crystal & symmetry & case & theory & result \\
\hline
LiNiO$_2$ & C2/m & (100) in-plane biaxial strain of +3% & MACE-MPA-0 (machine-learned potential) & atomic volume 9.2 Å³/atom \\
Ti$_2$HfCN$_2$ & I4/mmm & [001] axis strained uniaxially by -4.5% & DFT (r2SCAN) & atomic volume 10.3 Å³/atom \\
HfReS$_2$Te$_2$ & P3m1 & - & PBE+D3(BJ) & calculated energy band gap 0.00 eV \\
Fe$_2$GaP & P2$_1$ & - & r2SCAN+rVV10 & DOS within ~0.2 eV of E$_F$ 0.582 states/eV per atom; degree of spin polarisation around E$_F$ -33.86 %; highest spin magnetic moment among all atomic sites 1.546 μ_B \\